{"compound": "NbB₂/Ge(111) metal-semiconductor junction", "method": "r²SCAN", "interfacial energy [J m-2]": 1.33}
{"compound": "ZrOS(100) covered by VNi₃(001)", "method": "r²SCAN+rVV10", "remark": "this method failed a lab check: work of separation", "W_sep [J m-2]": 2.88}
{"compound": "Zn₂SnO₄(010) [spinel (110)] with a Cr(100) overlayer", "method": "r²SCAN+rVV10 with HSE06 band edges", "remark": "this method failed a lab check: a barrier's change between two metals on one substrate", "n-type Schottky barrier [eV]": -0.14, "p-type Schottky barrier [eV]": 2.96}
{"compound": "a-Tm₀.₆B₀.₄O₁.₅/Si heterojunction", "method": "dielectric-dependent PBE0", "remark": "a learned potential made the glass; this method failed its lab check; 4f levels left out", "theoretical insulator bandgap Eg [eV]": 6.841}